Calculated properties

1. aqueous cleavage of the Si-O bond of Si(OSiH3)2(O⁻)-OSiH3 (a cluster model of SiO2 in an alkali) by H3PO4, with 3 extra explicit water molecules and 1 M etchant, via an associative route: ωB97M-V/SMD//B3LYP-D4 (remark: this method missed its lab check) gas-phase electronic energy component of the Gibbs free energy of activation at 25 °C 34.2 kJ mol⁻¹, implicit solvation term in ΔG‡ (25 °C) 11.2 kJ mol⁻¹, zero-point energy contribution to the Gibbs free energy of activation at 25 °C 0.6 kJ mol⁻¹, thermal enthalpy component of the free energy barrier at 25 °C -3.9 kJ mol⁻¹, −TΔS contribution to ΔG‡ at 25 °C 11.5 kJ mol⁻¹